FrK₂CrO₄ (space group I4̄2m, #121)
functional: r2SCAN+U
μ_0M_s: 0.072 T